{"formula": "chromium silicide CrSi2", "sg": "Fddd, no. 70", "case": "neutral chromium vacancy (V_Cr), 36-atom cell, Si-rich", "xc": "PBEsol", "formation enthalpy [eV]": 1.66}
{"formula": "Sr-Rh-Zn compound SrRh2Zn2", "sg": "I4/mmm, no. 139", "case": "neutral zinc antisite on the rhodium site (Zn_Rh) (4-fold site), 30-atom cell, from the pure elements", "xc": "PBEsol", "formation enthalpy [eV]": -0.40}